Q: What does r²SCAN give for Ti₂Ni₃Cu₂ [#12]?
A: The heat of formation is -0.3 eV atom⁻¹.